DFT results

Crystal & Symmetry & Functional & Result \\
\hline
MgPoO$_3$ & Pnma & r2SCAN + SOC & spin-splitting energy ΔE (VB) 0.00 meV; α (VB spin splitting) 0.00 eV Å; conduction band spin-splitting energy 0.00 meV; conduction-band spin-splitting constant α 0.00 eV Å \\
InSbTe$_3$ & Pnma & r2SCAN + SOC & spin-splitting energy ΔE (VB) 0.00 meV; α (VB spin splitting) 0.00 eV Å; conduction band spin-splitting energy 0.00 meV; conduction-band spin-splitting constant α 0.00 eV Å \\
Li5ScO4 & P2/m & r2SCAN + SOC & spin-splitting energy ΔE (VB) 0.00 meV; α (VB spin splitting) 0.00 eV Å; conduction band spin-splitting energy 0.00 meV; conduction-band spin-splitting constant α 0.00 eV Å \\
Mg$_3$PoO$_6$ & R$\bar{3}$ & r2SCAN + SOC & spin-splitting energy ΔE (VB) 0.00 meV; α (VB spin splitting) 0.00 eV Å; conduction band spin-splitting energy 0.00 meV; conduction-band spin-splitting constant α 0.00 eV Å \\
Ba6Y2Al4O15 & P2/c & r2SCAN + SOC & spin-splitting energy ΔE (VB) 0.00 meV; α (VB spin splitting) 0.00 eV Å; conduction band spin-splitting energy 0.00 meV; conduction-band spin-splitting constant α 0.00 eV Å \\
HgCdTe2 & Pbcn & r2SCAN + SOC & spin-splitting energy ΔE (VB) 0.00 meV; α (VB spin splitting) 0.00 eV Å; conduction band spin-splitting energy 0.00 meV; conduction-band spin-splitting constant α 0.00 eV Å \\
KNaRe$_2$O$_8$ & C2/m & r2SCAN + SOC & spin-splitting energy ΔE (VB) 0.00 meV; α (VB spin splitting) 0.00 eV Å; conduction band spin-splitting energy 0.00 meV; conduction-band spin-splitting constant α 0.00 eV Å \\
PbZnUO5 & C2/c & r2SCAN + SOC & spin-splitting energy ΔE (VB) 0.00 meV; α (VB spin splitting) 0.00 eV Å; conduction band spin-splitting energy 0.00 meV; conduction-band spin-splitting constant α 0.00 eV Å \\
C12H8Ag2N8O6 & C2/c & r2SCAN + SOC & spin-splitting energy ΔE (VB) 0.00 meV; α (VB spin splitting) 0.00 eV Å; conduction band spin-splitting energy 0.00 meV; conduction-band spin-splitting constant α 0.00 eV Å \\
La2AuAlSe5 & Cmc21 & r2SCAN + SOC & spin-splitting energy ΔE (VB) 40 meV; α (VB spin splitting) 0.23 eV Å; conduction band spin-splitting energy 0.00 meV \\
C$_{13}$H$_{19}$NO & Cc & r2SCAN + SOC & spin-splitting energy ΔE (VB) 0.00 meV; conduction band spin-splitting energy 0.00 meV \\
CdThBr6 & R-3 & r2SCAN + SOC & spin-splitting energy ΔE (VB) 0.00 meV; α (VB spin splitting) 0.00 eV Å; conduction band spin-splitting energy 0.00 meV; conduction-band spin-splitting constant α 0.00 eV Å \\